1. Ta at the Σ3 (111)[1-10] symmetric tilt grain boundary in bcc Mo, substituting on the most open Mo site, one solute atom per 0.69 nm²: r2SCAN (remark: this method missed its lab check) solute segregation energy, referenced to a substitutional site in bulk Mo (negative values favour segregation) 0.03 eV